DFT results

Calculations on BaSbAsO6 in P312 (at 300 K) with DFT-r2SCAN yield a κ-weighted median phonon group velocity for transport along the least conductive direction of 1.8 km s⁻¹ and a median τ of heat-carrying phonons along the direction of lowest κ of 15 ps. Calculations on tetradymite (Bi14Te13S8) in #148 (at 300 kelvin) with r2SCAN+rVV10 yield a κ-weighted median phonon group velocity for transport along the least conductive direction of 1.0 km s⁻¹ and a median τ of heat-carrying phonons along the direction of lowest κ of 79 ps. Calculations on AgCO3 in #15 (at 300 kelvin) with DFT-r2SCAN yield a κ-weighted median phonon group velocity for transport along the least conductive direction of 1.2 km s⁻¹ and a median τ of heat-carrying phonons along the direction of lowest κ of 6.7 ps. Calculations on MnGa4O8 in #12 (at 300 kelvin) with r2SCAN+U yield a κ-weighted median phonon group velocity for transport along the least conductive direction of 2.6 km s⁻¹ and a median τ of heat-carrying phonons along the direction of lowest κ of 23 ps. Calculations on NaY(SO4)2 in #11 (at 300 kelvin) with DFT-r2SCAN yield a median speed of heat-carrying phonons along the highest-κ direction of 2.0 km s⁻¹ and a median relaxation time τ of the heat carriers in the direction of maximum thermal conductivity of 4.2 ps. With DFT-r2SCAN, we obtain for NaAlP2S6 in #43 (at 300 kelvin) a κ-weighted median phonon group velocity for transport along the least conductive direction of 1.6 km s⁻¹ and a median τ of heat-carrying phonons along the direction of lowest κ of 8.9 ps. Calculations on SrBPO5 in #152 (at 300 kelvin) with DFT-r2SCAN yield a κ-weighted median phonon group velocity for transport along the least conductive direction of 1.6 km s⁻¹ and a median τ of heat-carrying phonons along the direction of lowest κ of 1.3 ps. Calculations on MgAs2O6 in #162 (at 300 kelvin) with DFT-r2SCAN yield a κ-weighted median phonon group velocity for transport along the least conductive direction of 2.6 km s⁻¹ and a median τ of heat-carrying phonons along the direction of lowest κ of 14 ps.